First-principles data

AM05 gives CuAu₃Hf₂ (space group #99) (remark: doubtful: it includes the strain energy of another functional's geometry) a formation energy of -0.5 eV/atom.
r2SCAN meta-GGA gives BaAu2BP (space group I4mm) a formation energy of -0.4 eV/atom.
r2SCAN meta-GGA gives GeSi6C (space group P3m1) a formation energy of 0.3 eV/atom.
r2SCAN+rVV10 gives AlY₃N (space group #221) a formation energy of -1.1 eV/atom.
PET-MAD-S 1.6 (machine-learned potential) predicts that ScCuPtSn (space group F-43m) has a formation energy of -0.7 eV/atom.
HSE06 hybrid DFT predicts that AlZnCuNi (space group #216) has a formation energy of -0.3 eV/atom.
r2SCAN meta-GGA predicts that K₃CsH₄ (space group #139) has a formation energy of -0.3 eV/atom.
DFT-LDA predicts that TeSe3O8 (space group Pm) (remark: doubtful: it includes the strain energy of another functional's geometry) has a formation energy of -1.0 eV/atom.
GGA-PBEsol predicts that GeHf₂Te₃ (space group #164) has a formation energy of -0.3 eV/atom.
r2SCAN-L gives LaZn2Al2 (space group I4/mmm) a formation energy of -0.5 eV/atom.
WC predicts that BeHgGeTe4 (space group I-4) has a formation energy of -0.1 eV/atom.
PET-MAD-S 1.6 (machine-learned potential) gives Cd4STe3 (space group P3m1) a formation energy of -0.6 eV/atom.
PET-OMAD-S (machine-learned potential) predicts that Zr2PdN (space group R3m) has a formation energy of -1.2 eV/atom.
r2SCAN+D4 gives Al₂In₂PSb₃ (space group #25) a formation energy of -0.3 eV/atom.
GGA-PBEsol gives NbSrSbO₆ (space group #8) a formation energy of -2.3 eV/atom.
HSE06 hybrid DFT predicts that Zn₅MgS₄Te₂ (space group #8) has a formation energy of -0.9 eV/atom.
optB88-vdW predicts that Ba3Ti2S7 (space group I4/mmm) has a formation energy of -2.0 eV/atom.
AM05 gives trititanium tetranitride (Ti₃N₄) (space group #166) a formation energy of -1.6 eV/atom.
MACE-MPA-0 (machine-learned potential) gives CaPdRuSi2 (space group I-4m2) a formation energy of -0.8 eV/atom.
HSE06+D3(BJ) gives Hf4ZrS6Se4 (space group P3m1) (remark: doubtful: it includes the strain energy of another functional's geometry) a formation energy of -1.7 eV/atom.
MACE-MPA-0 (machine-learned potential) predicts that NbMo₂TiC₂ (space group #6) has a formation energy of -0.4 eV/atom.
RPA@r2SCAN gives SnMgSe₂ (space group #166) (remark: doubtful: it includes the strain energy of another functional's geometry) a formation energy of -0.9 eV/atom.
r2SCAN meta-GGA predicts that SnGaAu (space group #216) has a formation energy of -0.1 eV/atom.
GGA-PBEsol gives GaIn₅Co₄Mn₂ (space group #139) a formation energy of 0.1 eV/atom.